Calculated properties

Compound, Space group, Method, Average QTAIM atomic volume of Mo [Å3], Average QTAIM atomic volume of N [Å3]
Mo2N3, Cm, r2SCAN, 10.2, 11.2